LAK on r2SCAN geometries gives an O atom (neighbours Ga at 1.85 Å (which has 4 O), Ga at 1.86 Å (3 O), Zn at 1.98 Å (4 O); 2.42 Å from the defect) at an O vacancy (charge +1; the missing O was bonded to 2 Ga and 2 Zn; nearest metals Ga at 1.6 Å, Zn at 1.9 Å, Zn at 2.4 Å, Ga at 2.4 Å and Zn at 3.5 Å) in amorphous-phase InGaZnO$_4$ (remark: not checked against measurements; a learned potential made the glass; this form is never the stable one in HSE06) a one-third of the trace of the ¹⁷O hyperfine tensor of -43.8 MHz, an oxygen-17 principal hyperfine parameter A of smallest magnitude of -33.2 MHz, a principal ¹⁷O hyperfine coupling constant of intermediate magnitude of -33.6 MHz and a ¹⁷O hyperfine tensor eigenvalue of greatest magnitude of -64.8 MHz.